{"compound": "reaction Ru(PhEt)(chd)* + O* → Ru(cyclo[C(CH2CH2)CHCHCHCHCH])(chd)* + OH* on Ru(10-15)", "system": "PhEt: ethylbenzene, chd: 1,3-cyclohexadiene", "method": "rev-vdW-DF2", "remark": "this method missed its lab check; a bond is so stretched that an adsorbate may be little more than its pieces; the barrier may be far too high, as the path may not begin at the reactant's lowest pose", "activation barrier from reactants adsorbed at infinite separation [eV]": 1.82}
{"compound": "elementary step cyclo[C(CHCH2)CHCHCHCHCH]* + O* -> cyclo[C(CHCH)CHCHCHCHCH]* + OH* on the Mo(321) surface", "method": "optB88-vdW//rev-vdW-DF2", "remark": "the same calculation in rev-vdW-DF2 missed its lab check", "activation barrier from reactants adsorbed at infinite separation [eV]": 1.56}